Calculated properties

- amorphous In-Ga-Zn oxide (In:Ga:Zn = 3:1:2), O atom (neighbours Zn at 1.93 Å (which has 4 O), Zn at 2.11 Å (4 O), In at 2.18 Å (5 O), In at 2.33 Å (5 O); 2.49 Å from the defect) at an O vacancy (charge +2; the missing O was bonded to 1 In and 3 Zn; nearest metals Zn at 2.2 Å, In at 2.3 Å, Zn at 2.5 Å, Zn at 2.5 Å and Zn at 3.4 Å): r²SCAN with a full core hole (remark: such values missed their lab check; a learned potential made the glass) change in oxygen K-edge X-ray absorption onset energy from that of the same atom without the defect 0.29 eV, defect-induced shift of the same atom's O K-edge absorption centroid 0.08 eV
- InGaZnO4 quenched into the amorphous state at 270 K ps⁻¹, O atom (neighbours Zn at 1.92 Å (which has 4 O), Zn at 2.08 Å (4 O), In at 2.16 Å (5 O), In at 2.28 Å (5 O); 3.24 Å from the defect) at an O vacancy (charge +2; the missing O was bonded to 1 In, 1 Ga and 1 Zn; nearest metals In at 2.6 Å, Zn at 2.7 Å, Zn at 2.8 Å, Ga at 2.9 Å and In at 3.1 Å): r²SCAN with a full core hole (remark: such values missed their lab check; a learned potential made the glass; includes a lasting rearrangement of the glass) change in oxygen K-edge X-ray absorption onset energy from that of the same atom without the defect 0.39 eV, defect-induced shift of the same atom's O K-edge absorption centroid -0.11 eV
- amorphous Ga-Zn oxide (Ga:Zn = 1:5), O atom (neighbours Zn at 1.87 Å (which has 3 O), Zn at 1.89 Å (4 O), Zn at 1.89 Å (4 O), Zn at 2.20 Å (5 O); 3.66 Å from the defect) at an O vacancy (charge +2; the missing O was bonded to 4 Zn; nearest metals Zn at 2.3 Å, Zn at 2.4 Å, Zn at 2.6 Å, Zn at 3.3 Å and Zn at 3.4 Å): r²SCAN with a full core hole (remark: such values missed their lab check; a learned potential made the glass) change in oxygen K-edge X-ray absorption onset energy from that of the same atom without the defect -0.33 eV, defect-induced shift of the same atom's O K-edge absorption centroid -0.12 eV